{"compound": "Al8SbAs7", "space_group": "F-43m", "system": "substitutional copper impurity at the aluminum site (Cu_Al), ordered alloy, 16e site, 3 As + 1 Sb neighbours at a mean 2.49 Å", "method": "r²SCAN", "remark": "this charge state isn't settled", "closest copper–arsenic distance, charge state 0 [Å]": 2.36, "distance of the Cu atom from the lattice site, charge 0 [Å]": 0.14}
{"compound": "InN (P63mc) with Ge on 6.25% of the In sites (2.0×10²¹ cm⁻³)", "system": "periodic array of neutral dopants, at the undoped r2SCAN lattice, no spin-orbit coupling", "method": "HSE06 on r2SCAN geometries", "remark": "not checked against measurements", "no. of mobile electrons per dopant atom": 1, "calculated band gap E_g of the undoped host [eV]": 0.668}
{"compound": "aqueous HF/H3O⁺ cleavage of the Si-H bond in Si(OH)3-H", "system": "3 additional explicit water molecules, 1 M preassociated etchant, associative pathway", "method": "ωB97M-V/C-PCM//B3LYP-D4", "remark": "this method missed its lab check", "Gibbs free energy barrier at 25 °C (largest rise from the reactants or any preceding minimum) [kJ mol⁻¹]": 75.4, "log10 of the Eyring rate constant per bond (s⁻¹) at 25 °C and 1 M preassociated etchant": -0.4}
{"compound": "SiH2CH3–TiSi2(131) adsorption system (Strukturbericht C54 substrate, Si/Ti termination, Miller indices in the a < b < c setting)", "method": "r2SCAN+rVV10//rev-vdW-DF2", "remark": "the same calculation in rev-vdW-DF2 missed its lab check", "formation energy relative to CH4(g), SiH4(g) and H2(g) [eV]": -1.40}